First-principles data

a free-standing (001) film of 3 cation layers cut from brookite (Pbca) TiO2, indexed on a 9.2 × 5.4 × 5.1 Å cell, bare by r²SCAN+rVV10 (remark: not checked against measurements; it may have no barrier to the lower form; only metastable) => surface stress along the cell's 5.44 Å edge (positive if tensile) 2.68 N/m, surface stress perpendicular to the cell's 5.44 Å edge (positive if tensile) 1.90 N/m, magnitude of the shear surface stress along the cell's 5.44 Å edge 0.02 N/m